We ran r2SCAN meta-GGA on the Ba-Ir-Zn compound Ba₃Ir₄Zn₄ (No. 217) and found that its compression modulus is 82 GPa.
We ran r²SCAN+U on potassium strontium manganese oxide (KSr₅Mn₆O₁₈) (No. 193) and found that its compression modulus is 132 GPa.
When LiInSiTeSe₃ (No. 1) is calculated with r²SCAN+rVV10, the compression modulus is 26 GPa.
When titanium vanadium oxide (TiVO₄) (No. 12) is calculated with r2SCAN meta-GGA, the compression modulus is 180 GPa.
When the Co-Ni-Ir compound Co₃NiIr₂ (No. 12) is calculated with r2SCAN meta-GGA, the compression modulus is 260 GPa.
We ran r2SCAN meta-GGA on nickel cobalt oxide (Ni₃CoO₆) (No. 146) and found that its compression modulus is 235 GPa.
We ran r2SCAN meta-GGA on the Ta-Nb-Ni compound TaNb₂Ni₉ (No. 139) and found that its compression modulus is 234 GPa.
We ran r²SCAN+rVV10 on In₄Ga₄(TeO₆)₃(AsO₄)₂ (No. 148) and found that its compression modulus is 126 GPa.
When the Nd-Cu-Zn compound NdCuZn (No. 62) is calculated with r2SCAN meta-GGA, the compression modulus is 71 GPa.
We ran r2SCAN meta-GGA on potassium indium niobium oxide (K₂InNbO₅) (No. 46) and found that its compression modulus is 51 GPa.
When lead tin oxide (PbSn₃O₈) (No. 164) is calculated with r²SCAN+rVV10, the compression modulus is 70 GPa.
We ran r2SCAN meta-GGA on ruthenium osmium phosphide (Ru₃OsP₄) (No. 6) and found that its compression modulus is 207 GPa.
We ran r2SCAN meta-GGA on Cs₈USn₇I₈O₄₈ (No. 5) and found that its compression modulus is 48 GPa.
We ran r2SCAN meta-GGA on the Y-Sc-Ni compound Y₃Sc₃Ni₂ (No. 26) and found that its compression modulus is 58 GPa.
When Zn₃As₂O₆ (No. 55) is calculated with r2SCAN meta-GGA, the compression modulus is 54 GPa.
We ran r²SCAN+rVV10 on niobium indium gallium antimonide (NbInGa₆Sb₈) (No. 216) and found that its compression modulus is 54 GPa.